First-principles data

Compound, Symmetry, experimental value, Theory, Result
Cu2O, Pn-3m, "density 6 g/cm³ (293 to 298 K), cohesive energy 3.77 eV per atom (heats of formation)", r2SCAN+rVV10, density 6.28 g/cm³; cohesive energy 4.19 eV/atom
Ba7Ta8O24, Pm-3m, -, DFT-r2SCAN, density 8.61 g/cm³; energy above competing phases 26 meV/atom; cohesive energy 6.93 eV/atom; states at Fermi level 0.22 per eV per atom
TlMg5Cd2InSe8, #10, -, DFT-r2SCAN, density 4.56 g/cm³; energy above competing phases 26 meV/atom; cohesive energy 3.19 eV/atom
Bi16HgZr15O56, P1, -, DFT-r2SCAN, density 7.38 g/cm³; cohesive energy 5.66 eV/atom
Fe5Pd, #191, -, DFT-r2SCAN, density 7.94 g/cm³; energy above competing phases 387 meV/atom; cohesive energy 4.22 eV/atom; states at Fermi level 0.89 per eV per atom
BaInAlO4, #173, -, DFT-r2SCAN, density 4.89 g/cm³; energy above competing phases 79 meV/atom; cohesive energy 5.43 eV/atom
K4Pd2GeSi9S24, #85, -, DFT-r2SCAN, density 2.25 g/cm³; energy above competing phases 13 meV/atom; cohesive energy 4.08 eV/atom
PbCu7W8O32, #5, -, r2SCAN+U, density 7.98 g/cm³; energy above competing phases 36 meV/atom
wurtzite AlAs, -, "AlAs (zincblende, F-43m): density 3.76 g/cm³, cohesive energy 179 kcal/mol, or 3.88 eV per atom", DFT-r2SCAN, density 3.70 g/cm³; energy above competing phases 6 meV/atom; cohesive energy 3.85 eV/atom
Sm4Re3Al5, #4, -, DFT-r2SCAN, density 8.99 g/cm³; energy above competing phases 40 meV/atom; states at Fermi level 0.66 per eV per atom
Ir3Zn, #194, -, DFT-r2SCAN, density 18.91 g/cm³; energy above competing phases 191 meV/atom; cohesive energy 5.62 eV/atom; states at Fermi level 1.36 per eV per atom
CuV3N2, #187, -, DFT-r2SCAN, density 6.69 g/cm³; cohesive energy 5.36 eV/atom; states at Fermi level 0.171 per eV per atom